Computed values

When a surface N atom (bonded to Si, and to W of the adsorbate; accepting an H bond from N; 0.1 Å below the adsorbate-free surface's top heavy atom) beside the adsorbed product of the step N-H* + WF6 → N-WF5* + HF on β-Si3N4(0001) surface with 6.0 NH2 and 6.0 NH groups per nm² (surface coverage 0.67 nm⁻²) is calculated with r2SCAN ΔSCF on r2SCAN+rVV10 geometries (remark: its lab check passed, but had no case like this; the product may have lower forms), the N 1s binding energy (referenced to the vacuum level of the adsorbate-free surface, calibrated to one measured line) is 400.39 eV, the XPS chemical shift of N 1s from the substrate component is -0.03 eV, the N 1s core-level shift excluding final-state screening, relative to the same line of the substrate is 0.12 eV and the relaxation contribution to the N 1s chemical shift with respect to the substrate peak is -0.15 eV. We ran r2SCAN ΔSCF on r2SCAN+rVV10 geometries on an N atom (in a molecule with no bond to the surface; bonded to 2 C and Si; accepting an H bond from O) of intact adsorbed SiMe3(NMe2) on hydroxylated α-cristobalite SiO2(101) (single silanols, 4.9 OH/nm²) (surface coverage 0.61 nm⁻²) (remark: its lab check passed, but had no case like this) and found that its N 1s binding energy (referenced to the vacuum level of the adsorbate-free surface, calibrated to one measured line) is 404.36 eV.